DFT results

When P at the bcc W Σ5 (210)[001] symmetric tilt GB (one segregated atom for every 0.90 nm² of boundary) is calculated with r²SCAN (remark: not checked against measurements; may depend strongly on the coverage), the E_seg^FS (substitutional site in bulk W → most stable site on either fracture surface, negative = bound) is -5.17 eV.